First-principles data

| Compound | Space group | Case | Theory | Electronic density of states near the Fermi level (within about 0.4 eV) [states/eV per atom] |
|---|---|---|---|---|
| barium silver arsenide Ba2Ag6As5 | I4/mmm | neutral Ba vacancy (V_Ba), 26-atom host supercell | GGA-PBEsol | 0.293 |
| Ca2Pt7GaSi3 | I-4m2 | Bi substituting for Si (5-fold site), 1 in 6 | HSE | 0.249 |
| Pt4SSe5Te2 | P3m1 | As substituting for Se (site 1 of 5), 1 in 15 | HSE03 | 0.194 |
| LaScNi2Sn2 | P-3m1 | As substituting for Sn, 25% As | WC | 0.621 |